Computed values

compound; space group; system; functional; remark; result
4H-SiC; -; Si-site Pt, 4H polytype, charge -2, spin 1, on the hexagonal site of Si, about C3v symmetry, nucleus: Si with 4 C at 1.82 to 1.91 Å, 3.1 Å from the atom with the most spin, mean of 3 alike; PBEsol on HSE06 geometries; "the ground state is unsure; a mean over unlike nuclei or directions"; net spin on the atom (in its Voronoi cell) 0.009 electrons
O vacancy with 2 N in place of 2 O beside it near the interface of orthorhombic Hf0.5Zr0.5O2(100) on amorphous Al2O3; -; 0.7 Å into the amorphous Al2O3 from interface 1; HISS; "one site in one model; the same calculation in HSE06 missed its lab check"; transition level above valence band of orthorhombic Hf0.5Zr0.5O2 (+2/0) 3.13 eV
layered hexagonal phase of GaN with an iron cation fraction of 8.33%, constrained to stay flat; -; stress-free, one quasi-random Ga44Fe4N48 cell; HSE06 on r2SCAN+rVV10 geometries; this method missed its lab check; theoretical band gap (counting any defect levels) 2.29 eV
ScAl7N8; Cm; Ir on Al's site, an ordered alloy, on the 2a site with 4 N neighbours at a mean 1.91 Å; r2SCAN with HSE06 band edges; "a charge may not be stable; the carriers may be the host's own"; highest stable charge 3 e
Zn/Hf co-substituted wurtzite GaN with cation-site fractions of 8.33% Zn and 8.33% Hf; -; (0001) film at +2% biaxial strain, one quasi-random Ga40Zn4Hf4N48 cell, uniform polarization reversal through the layered hexagonal structure; HSE06 on r2SCAN+rVV10 geometries; -; theoretical band gap (at the transition state) 2.60 eV
Al(CH3CH(CH2)CH3)F on the Al-terminated Ni2Al3(10-11) surface; -; -; r2SCAN+rVV10//rev-vdW-DF2; the same calculation in rev-vdW-DF2 missed its lab check; formation energy (against Al(s), CH4(g), HF(g) and H2(g)) 0.06 eV
α-Al2O3; -; Y–Zr defect pair (Y(Al)–Zr(Al)), charge 0, spin 1/2, about C3 symmetry, nucleus: Al with 6 O at 1.84 to 2.01 Å, 3.52 Å from the atom with the most spin, mean of 3 alike; hybrid DFT (HSE06); the isotropic part lacks core polarization; "principal ²⁷Al hyperfine value (smallest in size) 3.00 MHz; principal ²⁷Al hyperfine value (middle in size) 3.13 MHz; principal ²⁷Al hyperfine value (largest in size) 4.75 MHz"
bare (111)-oriented palladium surface; -; ordered monolayer of the phosphonic acid C4H11O3P (R-PO(OH)2 → RPO3H* + ½ H2, R = butyl), 4.36 molecules per nm², 2 per cell; BEEF-vdW on rev-vdW-DF2 geometries; "this kind of calculation missed its lab check; r2SCAN+rVV10's magnetism here may be an artefact; such changes were mostly too negative"; change in work function on coating -0.99 eV
non-crystalline In-Ga oxide of metal composition In:Ga = 2:1; -; "O atom (bonded to 3 In; 2.99 Å from the defect) at an O vacancy holding one H (charge -1; as H on metal; the missing O was bonded to 2 In and 1 Ga; nearest metals In at 1.9 Å, In at 2.0 Å, Ga at 2.8 Å, In at 3.4 Å and In at 3.4 Å)"; HSE06 on r2SCAN geometries; "such values missed their lab check; a learned potential made the glass; it may ionize in a larger cell; metals trap two of the electrons, and in HSE06 such forms are almost never as stable as charge +1; includes a lasting rearrangement of the glass"; quadrupole coupling C_Q of ¹⁷O 2.26 MHz
non-crystalline In-Zn oxide of metal composition In:Zn = 1:3; -; "Zn atom (bonded to 4 O; 2.42 Å from the defect) at two interstitial H from a split H2 (charge 0; as one H on metal and a hydroxyl; the metals nearest to either H are Zn at 1.6 Å, Zn at 2.3 Å, Zn at 2.4 Å, Zn at 2.4 Å and Zn at 2.6 Å)"; DFT (r2SCAN); "not checked against measurements; a learned potential made the glass; with the core hole its sign may differ"; "initial-state Zn 1s binding-energy shift (relative to its element's mean in the defect-free film) 0.28 eV; initial-state Zn 1s binding-energy shift (relative to the same atom without the defect) 0.38 eV"
β-Si3N4(0001) with NH2 and NH coverages of 6.0 and 6.0 nm⁻²; -; "band of the scissor of NH2 bonded to Si (the higher in wavenumber of 2 such; one mode per cell) at the reacting site before the step N-HfCl(NH2)2* + NH3 → N-Hf(NH2)3* + HCl (earlier: HfCl4 binds at N-H and loses Cl as HCl, then NH3 replaces the grafted group's Cl with NH2, releasing HCl (twice)), 1.5 nm² cell"; r2SCAN+rVV10; such values missed their lab check in r2SCAN+rVV10; "harmonic wavenumber 1601 cm-1; harmonic wavenumber with D in place of H 1187 cm-1"
WO3 (amorphous); -; reaction W-O + HF → W-F + H-O of one molecule with one W-O bond, at one 1.69 Å bond picked as typical, with the attacked W bonded to 6 O, and the leaving O to 1 W; r2SCAN on r2SCAN+rVV10 geometries; "not checked against measurements; a learned potential made the glass; its cells are open ones, with large voids; the search is unsure in glasses with a metal"; energy of the molecule beside the bond before it reacts (relative to the free gas and the empty glass) -0.35 eV
zinc-blende GaAs; F-43m; Mg on Ga's site next to Si on Ga's site, charge 0, atom: Si with 4 As at 2.35 to 2.40 Å, part of the defect; r2SCAN ΔSCF; "such values missed their lab check; one k-point can split like atoms by about 0.3 eV; the frozen core may make Si's shifts 10 to 20% too large"; "core-level Si 2p binding-energy shift (relative to Si on Ga's site at charge +1) -0.26 eV; initial-state part of the Si 2p shift (relative to Si on Ga's site at charge +1) -0.27 eV; final-state (screening) part of the Si 2p shift (relative to Si on Ga's site at charge +1) 0.01 eV"
F⁻ cleavage of the Si-O bond in Si(C6H5)(OH)2-OSiH3, a cluster model of a low-k film or silane monolayer, in aqueous solution; -; 3 further explicit waters, etchant at 1 mol/L, associative path; ωB97M-V/SMD//B3LYP-D4; this method missed its lab check; "Gibbs energy barrier at 25 °C (largest rise from the reactants or any minimum reached first) 57.7 kJ/mol; log10 of the Eyring rate per bond in s⁻¹ (25 °C, 1 mol/L of etchant) 2.7; log10 of the second-order Eyring rate constant per bond in L mol⁻¹ s⁻¹ (25 °C, dilute limit) 2.7"
amorphous Si2N2O surface with NH2, OH and NH densities of 1.7, 3.4 and 3.4 nm⁻², respectively; -; "F atom (in C5HF6O2, which has no bond to the surface; bonded to C; one of 6 alike) of reacted hexafluoroacetylacetone (enol) (split into C5HF6O2 (with no bond to the surface) and H (on N)), coverage 0.85 per nm²"; HSE06 ΔSCF on r2SCAN+rVV10 geometries; "not checked against measurements; one small patch, and a learned potential made the glass; the surface is metastable, as it has a lower form; other products may be lower"; core-level F 1s binding-energy shift (relative to F bonded to C in gaseous Hhfac, a mean over 6 such atoms) -1.98 eV
oxidation of the Ge–Si bond in the SiGe cluster model Ge(SiH3)F2-SiH3 by HO2⁻ in water; -; 3 further explicit waters, etchant at 1 mol/L, multistep oxidation; ωB97M-V/SMD//B3LYP-D4; this method missed its lab check; "electronic energy of the first intermediate relative to the separated reactants (adduct) -56.0 kJ/mol; electronic energy of the second transition state relative to the separated reactants (Si-O forms and Ge-O breaks) -50.6 kJ/mol; electronic energy of the second intermediate relative to the separated reactants (with the bond whole) -65.2 kJ/mol; electronic energy of the third intermediate relative to the separated reactants (with the bond broken and nothing in its place) -118.7 kJ/mol; electronic energy of the fourth transition state relative to the separated reactants (Ge-O forms and O-O breaks) -62.7 kJ/mol"
gas-phase protolysis Ir(acac)(cod) + CH3CH(CH3)OH → Ir(CH3CH(CH3)O)(cod) + Hacac; -; Hacac: acetylacetone (enol), acac: acetylacetonate, cod: 1,5-cyclooctadiene; r2SCAN-D4//ωB97X-D3(BJ); the same calculation in ωB97M-V missed its lab check on transition metals' reaction enthalpies; reaction enthalpy at 298 K 129.0 kJ/mol
SiH3SiH2SiH2 on nickel-terminated δ-Ni2Si(100) (axes b < a < c) with a pre-existing silicon coverage of 13.4 atoms per nm²; -; 1.05 nm² cell; rev-vdW-DF2; "this method missed its lab check on clean surfaces; the surface itself rearranges; an adsorbate has partly split"; change in adsorption energy from the clean surface (positive if weaker) 2.62 eV
B solute atom at the [1-10]-axis Σ11 symmetric tilt CSL boundary on the (113) plane of fcc Ag; -; one solute atom per 0.70 nm²; RPBE; only its sign in r2SCAN was checked against measurements; Rice-Wang change in the work of separation per solute atom (negative if embrittling) (solute at its most stable site on either fracture surface) 0.30 eV
rutile SnO2; P42/mnm; Zn on Sn's site, net spin 2 μB at charge 0 and 1 μB at charge -1; HISS; the same atoms are lower as another defect; "mass-weighted displacement ΔQ between the charge states (0/-1) 3.52 amu^½ Å; largest displacement of an atom between the charge states (0/-1) 0.20 Å"
the reaction iPr-dad* → CH3CH(CH3)NCHCHNC(CH3)CH3* + H* on Ni/Si-terminated NiSi(010) (axes b < a < c); -; iPr-dad: 1,4-diisopropyl-1,4-diazabutadiene; r2SCAN+rVV10//rev-vdW-DF2; the same calculation in rev-vdW-DF2 missed its lab check; "activation barrier from the adsorbed reactant 0.82 eV; energy of the transition state relative to the gas-phase reactant -2.92 eV"
Si(100)-2×1 fully covered by Br-Si-Si-Br dimers; -; one impact of a neutral 50 eV Ar atom, incident along the normal, aimed at a point 0.1 Å from the highest Si atom, on a line that passes 0.77 Å from Br 2.1 Å above the top and 0.10 Å from Si at the top, slab at 0 K, depths below the host's highest atom, negative above it; r2SCAN molecular dynamics; one trajectory, not a mean; "gain in potential energy (at 190.8 fs) 28.17 eV; gain in potential energy (at 524.9 fs) 21.21 eV"
baddeleyite-type HfO2; -; F–Nb defect pair (F(O)–Nb(Hf)), charge +1, spin 1/2, on the O site with 3 Hf at a mean 2.08 Å, about C1 symmetry, nucleus: Hf with 7 O at 2.04 to 2.25 Å, 3.37 Å from the atom with the most spin; DD-PBE0 on HSE06 geometries; "hardly checked against measurements for such a metal; the isotropic part lacks core polarization"; "isotropic ¹⁷⁷Hf hyperfine coupling a 17.8 MHz; axial ¹⁷⁷Hf hyperfine coupling b (A∥ = a + 2b) 0.55 MHz"
gaseous Ti(OH); -; name: hydroxotitanium; G0W0@ωB97X-D3(BJ)//ωB97X-D3(BJ); "not checked against measurements; a ground state's spin is unsure"; "binding energy of occupied level 1 (counted from the highest, with levels of like energy grouped) 6.6 eV; binding energy of occupied level 2 (counted from the highest, with levels of like energy grouped) 7.1 eV; binding energy of occupied level 3 (counted from the highest, with levels of like energy grouped) 7.3 eV; binding energy of occupied level 4 (counted from the highest, with levels of like energy grouped) 11.1 eV; binding energy of occupied level 5 (counted from the highest, with levels of like energy grouped) 11.3 eV; binding energy of occupied level 6 (counted from the highest, with levels of like energy grouped) 15.7 eV"
InGaZnO4 (amorphous, quench rate = 3 K/ps); -; "O atom (neighbours Ga at 1.96 Å (which has 4 O), In at 2.09 Å (5 O), In at 2.17 Å (5 O), Zn at 2.25 Å (5 O); 1.8 Å from the defect) at an O vacancy (charge +2; the missing O was bonded to 2 In and 1 Ga; nearest metals In at 2.0 Å, Ga at 2.1 Å, Ga at 2.5 Å, In at 2.7 Å and Ga at 3.3 Å)"; DFT (r2SCAN); "such values missed their lab check; a learned potential made the glass"; "quadrupole coupling C_Q of ¹⁷O -2.91 MHz; field-gradient asymmetry η 0.36"
non-crystalline In-Zn oxide of metal composition In:Zn = 2:1; -; "Zn atom (bonded to 4 O; to 5 O without the defect; 2.64 Å from the defect) at interstitial H (charge -1; as H on metal; nearest metals In at 1.8 Å, In at 1.9 Å, Zn at 2.6 Å, In at 3.2 Å and Zn at 3.5 Å)"; DFT (r2SCAN); "such values missed their lab check; a learned potential made the glass; usually not the lowest form at this charge"; "quadrupole coupling C_Q of ⁶⁷Zn 22.0 MHz; field-gradient asymmetry η 0.80"
amorphous Ga-Zn oxide (Ga:Zn = 5:1); -; "Ga atom (bonded to 5 O; 3.40 Å from the defect) at an O vacancy holding two H (charge 0; as two H on metals; the missing O was bonded to 3 Ga; nearest metals Ga at 1.9 Å, Ga at 2.1 Å, Ga at 2.6 Å, Ga at 3.0 Å and Ga at 3.4 Å)"; LAK on r2SCAN geometries; "such values missed their lab check; a learned potential made the glass"; quadrupole coupling C_Q of ⁷¹Ga -11.4 MHz
TaCl5 adsorbed on bare Ta(110); -; coverage 0.81 per nm², reacted: split into TaCl3 (on Ta) and 2 × Cl (on Ta), 2 Ta-Cl bonds opened; r2SCAN+rVV10; "this method missed its lab check; other products may be lower"; reactive adsorption energy from the gas (negative if exothermic) -6.63 eV
fourth transition structure for aqueous-phase cleavage of Si-N in Si(CH3)(NH2)2-NHSiH3 by H2F3⁻ ion, as a cluster model of SiCN; -; "3 further explicit waters, etchant at 1 mol/L, associative path; at this point: H transfer"; B3LYP-D4/C-PCM; -; "Si-N distance (bond to the leaving group) 1.933 Å; magnitude of the imaginary frequency 637 cm-1"
Zn at the Σ13 (510)[001] symmetric tilt grain boundary in bcc Mo; -; substituting for Mo, 1.32 solute atoms per nm²; r2SCAN + Landauer transport; "this method missed its lab check on pure metals' clean boundaries; may not be converged"; "specific resistance added to the clean boundary's 0.078 fΩ m²; specific resistance 0.666 fΩ m²; mean electron reflection probability 45.1 %; Landauer conductance per area 0.6771 ×10¹⁵ S/m²"
a bilayer of GaSe-type Ga2SSe (S-Ga-Ga-Se from the bottom) on GaS in AbbA CaaC stacking; -; sites lettered from the bottom, anions in capitals, strained to a common lattice; rev-vdW-DF2; "not checked against measurements; sensitive to the choice of valence shells"; "energy relative to AbbA BccB stacking 0.25 meV per unit cell; interlayer spacing between the facing atomic planes 3.111 Å"
the reaction CH3* → CH2* + H* on Al/Cu-terminated θ-CuAl2(101); -; -; RPBE//rev-vdW-DF2; -; activation barrier from the adsorbed reactant 1.47 eV